BaIrSiO6 (space group P312), +2% strain along [11-20], no Poisson relaxation | DFT-r2SCAN | mean distance to the nearest neighbour: 1.914 Å | shortest distance from O to its first shell of neighbours: 1.797 Å | longest distance from O to its first shell of neighbours: 1.945 Å
MgAl2Te4 (space group P-42m), cell parameters taken from MgGa2Te4 | DFT-r2SCAN | mean distance to the nearest neighbour: 2.667 Å | mean distance from the Al site to its 4 nearest neighbours: 2.649 Å
Zr3Mo2 (space group R-3m), cell parameters taken from Ti3Mo2 | DFT-r2SCAN | mean distance to the nearest neighbour: 2.660 Å | mean distance from the Zr site to its 14 nearest neighbours: 2.945 Å
ordered NiGeS0.5Te1.5 (space group R3m), cell parameters taken from Pb2Ge2STe3 | DFT-r2SCAN | mean distance to the nearest neighbour: 2.655 Å | mean distance from the Ni site to its first shell of neighbours: 2.671 Å
MgBi2Te4 (space group R-3m), +1.2% shear deformation between [0001] and [1-100] | r2SCAN+D3(BJ) | mean distance to the nearest neighbour: 3.001 Å | shortest distance from Bi to its first shell of neighbours: 3.031 Å | longest distance from Bi to its first shell of neighbours: 3.277 Å
SrPbSn2O6 (space group R3), +1.6% strain along [0001], no Poisson relaxation | DFT-r2SCAN | mean distance to the nearest neighbour: 2.137 Å | shortest distance from Pb to its first shell of neighbours: 2.345 Å | longest distance from Pb to its first shell of neighbours: 2.345 Å
Hg4LaCd (space group P4/mmm), cell parameters taken from Mg4LaCd | DFT-r2SCAN | mean distance to the nearest neighbour: 3.149 Å | mean distance from the Hg site to its 13 nearest neighbours: 3.325 Å
Li2PbGeS4 (space group I-42m), cell parameters taken from Li2PbGeSe4 | DFT-r2SCAN | mean distance to the nearest neighbour: 2.468 Å | mean distance from the S site to its 3 nearest neighbours: 2.485 Å